Simulation summary

At the ωB97M-V//ωB97X-D3(BJ) level, gaseous Rh(NH2)F5 (remark: spin-contaminated) shows an energy of the quartet relative to the doublet of 4.8 kJ/mol.